| formula | space group | case | functional | remark | change in ideal tensile strength relative to the pure host [%] |
|---|---|---|---|---|---|
| Ru | P63/mmc | ordered alloy with Re on 1 of 16 Ru sites, neutral Ru15Re cell of symmetry P-6m2, in tension along [0001], other stresses relaxed | RPBE | not checked against measurements; earlier instabilities weren't tested; the pure host has one before its peak; too small to tell from the k-mesh's error | 0.0 |